## half-Heusler PtTiGe, substitutional Te on the Ge site (Te_Ge), Te doping level: 25%
DFT (r2SCAN) results
total magnetization of the cell: 2 Bohr magnetons
max. atomic spin moment m_s: 0.566 Bohr magnetons